Computed values

formula  space group  method  result
Li2CaMnCl8  P-1  r2SCAN+U+rVV10  first-neighbor distance r(Mn–Cl) 2.27 Å; first-neighbor distance r(Li–Cl) 2.32 Å; first-neighbor distance r(Ca–Cl) 2.67 Å
tetragonal Ni3MgSc2  P4/mmm, #123  r2SCAN  first-neighbor distance r(Mg–Ni) 2.68 Å; first-neighbor distance r(Sc–Ni) 2.68 Å
BaRu2Ge2  Fddd  r2SCAN  first-neighbor distance r(Ru–Ge) 2.40 Å; first-neighbor distance r(Ba–Ge) 3.42 Å
rhombohedral Sr3IO6  R-3, #148  r2SCAN  first-neighbor distance r(I–O) 1.89 Å; first-neighbor distance r(Sr–O) 2.41 Å
orthorhombic Ga3InZr6  Cmcm, #63  r2SCAN  shortest Ga–Ga distance 2.56 Å; first-neighbor distance r(In–Ga) 2.65 Å; first-neighbor distance r(Zr–Ga) 2.78 Å
K2NdYS4  P2/m  r2SCAN+rVV10  first-neighbor distance r(Y–S) 2.77 Å; first-neighbor distance r(Nd–S) 2.84 Å; first-neighbor distance r(K–S) 3.15 Å
orthorhombic NaH2AsO4·H2O  P2_12_12_1, #19  r2SCAN  first-neighbor distance r(H–O) 0.98 Å; first-neighbor distance r(As–O) 1.66 Å; first-neighbor distance r(Na–O) 2.37 Å
tetragonal InZnBa4  P4/mmm, #123  r2SCAN+rVV10  first-neighbor distance r(Ba–Zn) 3.50 Å; first-neighbor distance r(Ba–In) 3.59 Å